DFT results

compound, case, functional, remark, total electron-impact ionization cross section at 100 eV [Å²], total electron-impact ionization cross section at 200 eV [Å²], total electron-impact ionization cross section at 500 eV [Å²], total electron-impact ionization cross section at 1000 eV [Å²]
gaseous GaBr3(NHMe2), name: tribromo(dimethylamine)gallium, binary-encounter-Bethe (BEB) theory on Hartree-Fock orbitals with an ωB97M-V threshold, not checked against measurements, 20.7, 16.1, 9.44, 5.76
gaseous Ni(OH)2, name: dihydroxonickel, binary-encounter-Bethe (BEB) theory on Hartree-Fock orbitals with an ωB97M-V threshold, not checked against measurements; Hartree-Fock's electronic state may differ from DFT's, 6.43, 5.82, 3.90, 2.52
gaseous CoFCl2, name: dichlorofluorocobalt, binary-encounter-Bethe (BEB) theory on Hartree-Fock orbitals with an ωB97M-V threshold, not checked against measurements; Hartree-Fock's electronic state may differ from DFT's, 8.95, 7.51, 4.69, 2.93
gaseous TiCl4(PH3), name: tetrachloro(phosphine)titanium, binary-encounter-Bethe (BEB) theory on Hartree-Fock orbitals with an ωB97M-V threshold, not checked against measurements; Hartree-Fock's electronic state may differ from DFT's, 18.6, 14.4, 8.33, 5.01
gaseous CF2Br2, name: dibromodifluoromethane, binary-encounter-Bethe (BEB) theory on Hartree-Fock orbitals with an ωB97M-V threshold, not checked against measurements, 10.1, 8.28, 5.01, 3.08
gaseous MoO2MeCl, name: chloro(methyl)dioxomolybdenum, binary-encounter-Bethe (BEB) theory on Hartree-Fock orbitals with an ωB97M-V threshold, not checked against measurements; Hartree-Fock's electronic state may differ from DFT's, 11.5, 9.61, 5.87, 3.61
gaseous Al(OEt)3, name: triethoxoaluminium, binary-encounter-Bethe (BEB) theory on Hartree-Fock orbitals with an ωB97M-V threshold, not checked against measurements, 22.4, 18.3, 11.0, 6.70
gaseous GeOF2, name: difluorooxogermanium, binary-encounter-Bethe (BEB) theory on Hartree-Fock orbitals with an ωB97M-V threshold, not checked against measurements, 5.73, 5.12, 3.31, 2.09
gaseous AsF4, name: arsenic tetrafluoride, binary-encounter-Bethe (BEB) theory on Hartree-Fock orbitals with an ωB97M-V threshold, not checked against measurements, 6.17, 5.80, 3.90, 2.50
gaseous RuHF3, name: trifluorohydridoruthenium, binary-encounter-Bethe (BEB) theory on Hartree-Fock orbitals with an ωB97M-V threshold, not checked against measurements; Hartree-Fock's electronic state may differ from DFT's; a ground state's spin is unsure, 7.63, 6.98, 4.61, 2.94
gaseous Lu(OH)3, name: trihydroxolutetium, binary-encounter-Bethe (BEB) theory on Hartree-Fock orbitals with an ωB97M-V threshold, not checked against measurements; Hartree-Fock's electronic state may differ from DFT's, 9.43, 8.35, 5.57, 3.66
gaseous Si(nBu)F3, name: butyltrifluorosilane, binary-encounter-Bethe (BEB) theory on Hartree-Fock orbitals with an ωB97M-V threshold, not checked against measurements, 14.6, 12.3, 7.61, 4.72
gaseous WF4, name: tungsten tetrafluoride, binary-encounter-Bethe (BEB) theory on Hartree-Fock orbitals with an ωB97M-V threshold, not checked against measurements; Hartree-Fock's electronic state may differ from DFT's, 7.39, 6.86, 4.58, 2.93
gaseous HfF4(py), name: tetrafluoro(pyridine)hafnium, binary-encounter-Bethe (BEB) theory on Hartree-Fock orbitals with an ωB97M-V threshold, not checked against measurements; Hartree-Fock's electronic state may differ from DFT's, 17.2, 15.0, 9.53, 5.97
gaseous CO(OH)2, name: carbonic acid, binary-encounter-Bethe (BEB) theory on Hartree-Fock orbitals with an ωB97M-V threshold, not checked against measurements, 6.02, 5.33, 3.41, 2.14
gaseous YCl2(OEt), name: dichloro(ethoxo)yttrium, binary-encounter-Bethe (BEB) theory on Hartree-Fock orbitals with an ωB97M-V threshold, not checked against measurements; Hartree-Fock's electronic state may differ from DFT's, 16.4, 13.1, 7.68, 4.65